CoBe2Al [Fm-3m]; r2SCAN (remark: the magnetic order is undecided); net magnetization 0.00 μB/atom
BaLaCuSe3 [Cmcm]; HSE06; net magnetization 0.00 μB/atom
CsAuO2 [Pmma]; r2SCANh; net magnetization 0.00 μB/atom
OsBe3B2 [R3m]; r2SCAN; net magnetization 0.00 μB/atom
LaGaO3 [Imma]; r2SCAN+rVV10; net magnetization 0.00 μB/atom
C3O3N3Cl3 [C2/c]; r2SCAN+D4; net magnetization 0.00 μB/atom
Ni4CoO8 [C2/m]; r2SCAN+U (remark: the magnetic order is undecided); net magnetization 0.08 μB/atom
CuZnTi2O6 [Pc]; r2SCAN+U (remark: the magnetic order is undecided); net magnetization 0.10 μB/atom
Cs2MgF4 [I4/mmm]; r2SCAN+rVV10; net magnetization 0.00 μB/atom
Na3Ga2Sn2Bi [Cmcm]; r2SCAN+rVV10; net magnetization 0.00 μB/atom
K2SrGe4 [R3m]; HSE06; net magnetization 0.00 μB/atom
Mg3Ru5RhSn3 [I-4m2]; r2SCAN (remark: the magnetic order is undecided); net magnetization 0.06 μB/atom